[r2SCAN+rVV10//rev-vdW-DF2] Al(N(CH3)2)2(Me-amd) on Al/Ru-terminated RuAl(110), Me-amd: N,N'-dimethylacetamidinate (remark: the same calculation in rev-vdW-DF2 missed its lab check on binding energies; the slab's lower magnetic state isn't used): harmonic-oscillator adsorption free energy at 10 Pa, 200 °C = -1.21 eV, harmonic-oscillator adsorption free energy at 10 Pa, 300 °C = -0.82 eV, harmonic-oscillator adsorption free energy at 10 Pa, 400 °C = -0.43 eV
[r2SCAN+rVV10] adsorbate-free α-Al2O3(1-102), etch step *AlF2 + HF(g) → *AlF2-F + H (on 1 O), where F is shared with Al (HF splitting its H-F bond; once the site has reacted with 2 HF), lateral cell size: 1.22 nm² (remark: the saddle covers only a later part of the step; charges from the smooth valence density): sum of the Bader charges of the atoms from the gas phase at the TS = -0.17 e
[DD-PBE0 on HSE06 geometries] ordered Hf0.5Zr0.5O2 [#7], Mg-La pair (MgHf–LaHf), polar orthorhombic phase, Hf and Zr in alternate (001) planes, charge 0, spin 1/2, about C1 symmetry, nucleus: Hf with 8 O at 2.04 to 2.58 Å, 2.58 Å from the atom with the most spin (remark: a lower, rearranged state exists; the isotropic part lacks core polarization): A_iso(¹⁷⁷Hf) = -10.5 MHz, ¹⁷⁷Hf anisotropic hyperfine parameter b (A∥ = a + 2b) = -0.46 MHz
[r2SCAN meta-GGA] RuSi (ruthenium silicide) [#221], Sb at an interstitial site (Sb_i) (remark: not checked against measurements; it pushes an atom of Si off its site): solution energy of Sb relative to bulk Sb = 9.36 eV